At the HSE06 on r2SCAN geometries level, the recoil ejection of F from the surface of Si(100)-(2×1), with one Cl on each dimer atom, then modified (Cl replaced by F: 0.8 per nm²) (kick along the outward normal to the F atom, which has 1 F-Si bond to the surface and lies 0.44 Å below the highest atom, 1.18 nm² cell at 0 K) (remark: the same calculation in r2SCAN missed its lab check on differences between elements' cohesive energies) shows an unrelaxed removal energy of neutral F (all atoms fixed) of 5.64 eV.